Calculated properties

r2SCAN with HSE06 band edges predicts that S on Cd's site in Cd4BeS5 in I-4 (remark: further charges may be stable) has a zero-phonon line energy E_ZPL for capture of an electron by the defect with charge +1 of 1.89 eV, a relaxation energy E_rel (electron capture, initial charge +1) of 0.57 eV, an average phonon energy for electron capture in charge state +1 of 25 meV, a lower bound on the Huang–Rhys factor S for electron capture in charge state +1 of 22.5, a classical ΔE_b for nonradiative electron capture at charge +1 of 0.76 eV and an E_em (radiative e⁻ capture, initial charge +1) of 1.32 eV.
r2SCAN with HSE06 band edges predicts that S on F's site in ZnAu2F8 in P21/c (site 4e at 0.44 0.7 0.28) has an E_ZPL (hole capture, initial charge -1) of 3.27 eV, a reorganisation energy λ for hole capture by a centre of charge -1 of 0.92 eV, a mean energy of the phonons coupled to hole capture by a centre of charge -1 of 27 meV, a lower-bound estimate of the Huang–Rhys parameter S for hole trapping in charge state -1 of 33.5, a classical activation barrier to radiationless hole capture at a centre of charge -1 of 1.51 eV and a PL band maximum ħω_max for radiative capture of a VBM hole in charge state -1 of 2.35 eV.
r2SCAN with HSE06 band edges predicts that an arsenic vacancy defect in chalcopyrite MgSiAs2 has an E_ZPL (hole capture, initial charge -1) of 1.01 eV, a reorganisation energy λ for hole capture by a centre of charge -1 of 0.27 eV, a mean energy of the phonons coupled to hole capture by a centre of charge -1 of 25 meV, a lower-bound estimate of the Huang–Rhys parameter S for hole trapping in charge state -1 of 11.1, a classical activation barrier to radiationless hole capture at a centre of charge -1 of 0.50 eV and a PL band maximum ħω_max for radiative capture of a VBM hole in charge state -1 of 0.74 eV.
r2SCAN with HSE06 band edges gives Cr on Sn's site in Ti3Sn7O20 in Cmmm (site 4l at 0 0.5 0.1) a zero-phonon line energy E_ZPL for capture of an electron by the defect with charge 0 of 1.97 eV, a relaxation energy E_rel (electron capture, initial charge 0) of 0.79 eV, an average phonon energy for electron capture in charge state 0 of 78 meV, a lower bound on the Huang–Rhys factor S for electron capture in charge state 0 of 10.0, a classical ΔE_b for nonradiative electron capture at charge 0 of 0.44 eV and an E_em (radiative e⁻ capture, initial charge 0) of 1.18 eV.